DFT results

clean Ru(0001) vs. AlN(0001) with 75% of the surface Al atoms terminated by NH<sub>2</sub> and 25% by NH<sub>3</sub>, initial uptake of bis(cyclopentadienyl)ruthenium with no inhibitor, precursor pressure at the surface 10 Pa | transition-state theory on rev-vdW-DF2//r2SCAN+rVV10 (no better than guessing on published processes) (remark: this method missed its lab check on sticking probabilities; first steps on ideal surfaces, not a film's selectivity; this approach missed its lab check on selectivity; uptake on Ru(0001) may be too high) | log10 of the relative uptake rate on Ru(0001) versus AlN at 150 °C 39.5 | log10 of the relative uptake rate on Ru(0001) versus AlN at 250 °C 32.6 | log10 of the relative uptake rate on Ru(0001) versus AlN at 350 °C 27.9